- cubic O3SnSr: GGA-PBE polycrystalline longitudinal elastic wave velocity v_l 6.543 km/s, aggregate shear-wave velocity V_S 3.806 km/s, Debye temperature from elastic wave velocities 522.8 K